First-principles data

formula	space group	method	formation energy [eV/atom]
Lu2SnBr8	P2	optB86b-vdW	-1.52
Ca18B7N7F36	P3	r²SCAN	-3.62